Computed values

- ordered Hf₀.₅Zr₀.₅O₂ (space group Pc), Fe(Hf), polar orthorhombic phase, Hf and Zr in alternate (001) planes, charge -1, spin 5/2, about C1 symmetry, nucleus: Zr with 7 O at 2.02 to 2.29 Å, 3.59 Å from the atom with the most spin: HSE06 (remark: not checked against measurements; the sign means little, as η is near 1) ⁹¹Zr nuclear quadrupole coupling constant (NQCC) 21.5 MHz, EFG asymmetry parameter η 0.96
- monoclinic ZrO2 (space group P21/c), interstitial H next to interstitial H, charge +1, spin 1/2, about C1 symmetry, nucleus: Zr with 7 O at 2.05 to 2.29 Å, 3.32 Å from the atom with the most spin: HSE06 (remark: not checked against measurements; this charge is never the stable one) ⁹¹Zr nuclear quadrupole coupling constant (NQCC) -21.9 MHz, EFG asymmetry parameter η 0.32